r²SCAN predicts that Eu-123 (Ba2EuCu3O7) has a ΔE_f of -1.93 eV/atom.

r²SCAN gives PdPtS2 [Pmmm, No. 47] an elastic constant C11 of 166 GPa, an elastic constant C12 of 51.0 GPa, an elastic constant C13 of 110 GPa, an elastic constant C22 of 206 GPa, an elastic constant C23 of 114 GPa and an elastic constant C33 of 280 GPa.

r²SCAN gives Fe2Rh4Pt3 [P-1] an avg. Bader vol. (Fe) of 9.9 Å^3, an avg. Bader vol. (Rh) of 14.3 Å^3 and an avg. Bader vol. (Pt) of 16.5 Å^3.

r²SCAN+U+rVV10 gives TiIBr [Pmn2_1, No. 31] an unsigned on-site spin magnetic moment (Ti, w/ SOC) of 1.62 μB.